Computed values

TiSiC2 in P3m1 | PBE | elastic constant C33 327.2 GPa | elastic constant C44 45.24 GPa | Poisson's ratio (Hill average) 0.313 | longitudinal speed of sound in a polycrystal 8.989 km/s | transverse speed of sound in a polycrystal 4.694 km/s | elastic Debye temperature 686.0 K